DFT results

formula, space group, system, theory, remark, result
Y3PtIn3Sn2, -, "(10-10) film, about 13 Å thick (on the ordered crystal's own axes)", HSE12s+SOC, -, computed bandgap energy 0.00 eV
Sc3SeS2, Immm, "(100) surface, 5.5 Å film", PBEsol, -, surface energy γ 1.06 J/m^2
(110)-oriented tetragonal Ru2PtNiAl4 surface, P4mm, 4.3 Å thin film, MACE-MPA-0 (machine-learned potential), -, surface energy γ 1.82 J/m^2
tetragonal Sr2CuSb, I4/mmm, -, optB88-vdW, -, G_VRH 22.27 GPa; Hill-averaged Young's modulus 55.21 GPa; second-order elastic constant C11 63.67 GPa; second-order elastic constant C12 26.67 GPa; second-order elastic constant C13 15.76 GPa; second-order elastic constant C33 73.85 GPa
tetragonal CaMg2Cu4, I4/mcm, -, EV93, -, average DOS within approximately ±0.4 eV of the Fermi level 0.421 states/eV per atom
Cu3PSe4, P-43m, "neutral Se vacancy, 32-atom cell, from the pure elements", PET-OMat-S (machine-learned potential), -, formation energy 1.18 eV
(001)-oriented tetragonal Nb5Se4 surface, I4/m, 6.8 Å thin film, r²SCAN, -, WF 3.97 eV
(010)-oriented monoclinic Ba2CaUO6 surface, P21/c, 9.1 Å thin film, HSEsol, -, E_vac − E_CBM 2.23 eV
tetragonal Y2RuPt3Ga4, P-4m2, "neutral vacancy on the ruthenium sublattice (V_Ru), 40-atom cell, chemical potentials of the pure elements", r²SCAN, -, formation energy 0.39 eV
reidite (zirconium orthosilicate), I41/a, "arsenic-on-oxygen substitution (As_O), sublattice concentration 1/16", N12, -, computed HOMO-LUMO energy gap ΔEHL 0.360 eV
TiV5, P2/m, -, r²SCAN, -, B0 172 GPa
cubic rubidium magnesium chloride, -, -, HSE06, -, computed max. energy gap near EF 5.709 eV; computed HOMO-LUMO energy gap ΔEHL 5.709 eV
NbVAu, Cmmm, -, vdW-DF-cx, -, average DOS within approximately ±0.4 eV of the Fermi level 0.798 states/eV per atom
SrCaZnAs2, Cmc21, "(100) surface, 8.5 Å film", r²SCAN, -, IP 3.82 eV
tetragonal Ga2Al3P5, I-4m2, "neutral oxygen interstitial (O_i), 50-atom supercell", M11, -, computed max. energy gap near EF 7.072 eV; computed HOMO-LUMO energy gap ΔEHL 7.072 eV
tetragonal Co3Pt5, P4/mmm, -, HSEsol, "doubtful: the cells may be in different spin or electronic states, so their differences needn't come from the stated change", average DOS within approximately ±0.2 eV of the Fermi level 0.367 states/eV per atom; degree of spin polarisation around EF -27.76 %; highest spin magnetic moment among all atomic sites 2.384 Bohr magnetons